Computed values

HISS gives a Pt atom occupying a Si lattice site (Pt_Si) in zinc-blende Si0.5Ge0.5 [F-43m] (alloy with ordered site occupancy, spin-only moment 2 μ_B at charge state 0, 1 μ_B at charge state -1) (remark: the same atoms are lower as another defect; the spin is unsure; a lower electronic state was found; such values missed their lab check) a vertical emission energy for radiative capture of an electron by the defect in charge state 0 of 0.36 eV, an optical ionization energy (vertical) for electron detrapping from charge -1 of 0.73 eV, a vertical emission energy for recombination of a valence band hole with the defect in charge state -1 of 0.62 eV and a vertical optical ionization energy, hole to the valence band, initial charge state 0 of 0.99 eV.

r2SCAN+rVV10 gives pseudomorphic Mo on Al(111) (remark: this method missed its lab check on wetting) a wetting energy per atom for monolayer 1 (relative to unstrained bulk metal, negative if wetting is favorable) of 1.04 eV, an energy per atom to add ML 2, referenced to strain-free bulk metal of 0.14 eV, an energy per atom to add ML 3, referenced to strain-free bulk metal of 0.38 eV, an excess surface energy of the monolayer-covered substrate over the bare substrate, bulk-metal reference of 2.43 J m⁻², a cohesive energy per atom of the first monolayer on the substrate, including film–substrate bonding, vs. free atoms (positive = bound) of 4.94 eV and an energy per atom to bury the first monolayer beneath the top substrate layer of -1.11 eV.